Calculated properties

According to AM05, Ti2Cr2AlC3 in P63/mmc (remark: doubtful: it includes the strain energy of another functional's geometry) has a formation energy per atom of -0.57 eV atom⁻¹.
According to PBEsol, a (100)-oriented YbFe2Ge2 surface in I4/mmm (5.8-Å-thick slab) has a vacuum work function of 3.93 eV.
At the r²SCAN level, a (010)-oriented ScPd6Ga2 surface in C2/m (9.0-Å-thick slab) shows a vacuum work function of 4.46 eV.
According to AM05, a (100)-oriented Rb2VCl3F surface in Immm (8.4-Å-thick slab) (remark: not the ground state) has a largest on-site spin moment of 2.781 μB.
According to v2-sregTM, NbRhPtPd in I-4m2 has a mean density of states in a window of roughly ±0.4 eV centred on EF of 0.684 states/eV per atom.
According to SOGGA, Sn substituting for Ga in IrGa4Al in I4/mcm (1 of 16 replaced) has a substitution energy E_sub of -0.01 eV.
According to PBEsol+DMFT, a neutral Rh monovacancy in CdRhF6 in R-3 (32 atoms per supercell) has a highest long-lived on-site d-electron moment in the paramagnetic (PM) phase of 0.879 μB and a max. instantaneous d moment of 1.410 μB.
At the HSEsol level, Si substituting for Ge (site 3 of 4) in Zr2CuGe4 in Cmcm (12.5% Si doping) shows a mean density of states in a window of roughly ±0.4 eV centred on EF of 0.227 states/eV per atom.
At the r²SCAN+SOC level, GeSi6C in R3m shows a mean density of states in a window of roughly ±0.2 eV centred on EF of 0.036 states/eV per atom.
At the r²SCAN+rVV10 level, a 2D sheet of InSiS3 in C2/m (N = 2 layers) shows a theoretical bandgap energy of 1.95 eV.
At the LDA level, neutral interstitial Sn in Sn2Ge5C in Pm (32-atom supercell, referenced to the pure elements) (remark: doubtful: it includes the strain energy of another functional's geometry) shows an E_f of 1.76 eV.
According to LDA, a neutral Ni-on-Sn antisite (next to 7 Ni) in Ni7Sn8 in P2/m (30-atom cell) has a mean density of states in a window of roughly ±0.4 eV centred on EF of 0.582 states/eV per atom.
According to r²SCAN, a neutral Sn-on-Te antisite (site 2 of 3) in Sn4GeTe5 in C2/m (30-atom cell) has an average nearest-neighbor outward relaxation at the defect site of -0.155 Å.
According to MACE-MPA-0 (machine-learned potential), Mo2Co5Rh in Amm2 has a bulk modulus B0 of 238 GPa.
At the vdW-DF2 level, a (101)-oriented Pt4PdNi5 surface in P4/mmm (10.6-Å-thick slab) (remark: doubtful: the cells may differ in a second way, such as a distortion that only some of them made, so their differences needn't come from the stated change) shows a vacuum work function of 5.37 eV.
According to HSE12, a (001)-oriented TaGe surface in P213 (10.2-Å-thick slab) has a vacuum work function of 4.19 eV.